crystal; space group; system; method; result; observed
SrCrSi₂O₆; No. 15; -; r2SCAN meta-GGA; volume 12.1 Å³/atom; -
GdTiO3Cl; C2/m; -; r2SCAN meta-GGA; volume 15.3 Å³/atom; -
Mg₂Pb; No. 225; -; HSE06 hybrid DFT; calculated least direct gap 0.65 eV; -
B33 ZrPt; -; -; DFT-LDA; energy of formation -1.11 eV/atom; formation enthalpy -190 kJ/mol
Li₂BeCl₄; No. 121; -; DD-r²SCANH; calculated band gap 9.87 eV; -
β-TiCl₃; -; bands: r2scan; r2SCAN meta-GGA; "width W of the frontier d bands 3.66 eV; strongest hopping in the frontier d bands 0.656 eV; spread of the frontier d orbitals' levels 1.71 eV"; -
Pd₄Ga; No. 87; -; DFT (PBE); bulk modulus 162 GPa; -
Li₂PbGeI₆; No. 2; -; HSE06 hybrid DFT; calculated least direct gap 2.51 eV; -